r2SCAN-D4//ωB97X-D3(BJ) gives the Cl⁺ + I + 2e⁻ channel in the electron ionization of gas-phase ICl (remark: not checked against measurements) a thermochemical threshold energy at 0 K of 15.13 eV.

r2SCAN gives bcc W(110) with one surface W vacancy per cell (114 Å² surface cell) (remark: not checked against measurements) a fraction of reflected electrons that keep their in-plane wavevector of 0.63 and a fraction of electrons reflected into another band of 0.21.

HSE06 on r2SCAN geometries gives P63mc 4H-SiC with 2.08% Ga occupancy of the C sublattice (1.0×10²¹ cm⁻³) (periodic array of neutral dopants, site beside 4 Si (hexagonal), at the undoped r2SCAN lattice, site symmetry 3m, no spin-orbit coupling) (remark: not checked against measurements; another form is close in energy, and other methods may prefer it; the valence band edge is ill-defined) a calculated mean energy of the second-lowest minority-spin Ga p level in the gap (above the valence band edge) of 1.36 eV, a calculated bottom of the second-lowest minority-spin Ga p level in the gap (above the valence band edge) of 1.28 eV, a calculated top of the second-lowest minority-spin Ga p level in the gap (above the valence band edge) of 1.44 eV, a filling of the second-lowest minority-spin Ga p level in the gap of 51 % and a share on Ga of the second-lowest minority-spin Ga p level in the gap of 31 %.

r2SCAN+rVV10 gives Sb adsorbed on free-standing single-layer h-BN (remark: not checked against measurements) a binding energy of the free neutral atom to the sheet (positive if bound) of 0.17 eV.

PBEsol predicts that B incorporated on the Zn sublattice in zinc-blende ZnSe (charge +1) has a distance from B to Se (the 4 nearest Se) of 2.13 Å and a stretching force constant between B and Se (the 4 nearest Se) of 3.9 eV/Å².

RPBE//rev-vdW-DF2 predicts that Mo(NH2)(PF3)5 bound to the (001) face of β-Mo2N terminated by both molybdenum and nitrogen (remark: the same calculation in rev-vdW-DF2 missed its lab check) has a formation energy (against Mo(s), HF(g), PH3(g), NH3(g) and H2(g)) of -6.46 eV.

r2SCAN + harmonic transition-state theory gives a Si dangling bond (backed by two Si and one Ge, a centre of the Pb family) near the interface of SiO2 on Si0.75Ge0.25(001) strained to the silicon lattice (0.9 Å into the Si0.75Ge0.25 from interface 1, total charge -1, reaction: Si-H → H in one of that atom's back bonds) (remark: one path at one site in one model; a carrier stays in the bands, so the reacting atoms have another charge; only H's modes are counted, with one too many at the saddle; no tunnelling; the same calculation in HSE06 missed its lab check) a kinetic isotope effect on the forward rate, hydrogen over deuterium (at 125 °C) of 1.0 and a kinetic isotope effect on the forward rate, hydrogen over deuterium (at 400 °C) of 1.0.

HSE06//r2SCAN+rVV10 predicts that α-cristobalite SiO2(101) with 4.9 × 10¹⁴ F atoms per cm² (1.63 nm² cell) has a highest occupied level of the slab's upper half (relative to vacuum) of -10.31 eV and a lowest unoccupied level of the slab's upper half (relative to vacuum) of -2.06 eV.

r2SCAN predicts that a substitutional nitrogen impurity (N_O) in an amorphous oxide of In and Ga in the atomic ratio 1:5 (at an O site originally bonded to Ga at 1.84 Å, Ga at 1.84 Å, Ga at 1.92 Å) (remark: a learned potential made the glass; not checked against measurements, and a related check on crystals missed; one site in one model) has a reaction energy of filling the O vacancy (negative if favourable) (from ½N2, charge 0 when empty and -1 when filled, Fermi level at the conduction band minimum) of -0.98 eV and a reaction energy of filling the O vacancy (negative if favourable) (from ½N2, charge +2 when empty and -1 when filled, Fermi level at the conduction band minimum) of -2.10 eV.

HSE06 ΔSCF predicts that a Si atom (bonded to 4 N at 1.70 to 1.87 Å; 3.1 Å from the defect's centre; 2.2 Å into the amorphous Si3N4 from the interface at the metal face (0001) of Al0.25Ga0.75N) at an N dangling bond (backed by two Si) (charge +1; 3.5 Å into the amorphous Si3N4 from the interface at the metal face (0001) of Al0.25Ga0.75N) in a stack of Si3N4/Al0.25Ga0.75N system (polar Al0.25Ga0.75N orientations) (remark: atoms' shifts narrowly missed their lab check; one small model of the interface; the frozen core made Si's shifts 12% too large in test molecules) has a core-level Si 2p binding-energy shift (relative to the mean line inside the amorphous Si3N4 without the defect) of 0.58 eV.

r2SCAN+rVV10 predicts that W(CO)6 bound to hydroxylated monoclinic ZrO2(-111), areal density of bridging OH 4.5/nm² (coverage 0.75 per nm², intact) has a net Bader charge on the adsorbate of -0.03 e and a vacuum level shift on adsorption of -0.22 eV.

a collision-limit estimate on ωB97M-V//PBE0-D3(BJ) gives the gas-phase reaction Si(CF3)(NMe2)3 → Si(NMe2)3 + CF3 (remark: not checked against measurements) a log10 of an upper bound on the high-pressure rate constant in s⁻¹ (200 °C) of -24.9, a log10 of an upper bound on the high-pressure rate constant in s⁻¹ (300 °C) of -17.1 and a log10 of an upper bound on the high-pressure rate constant in s⁻¹ (400 °C) of -11.7.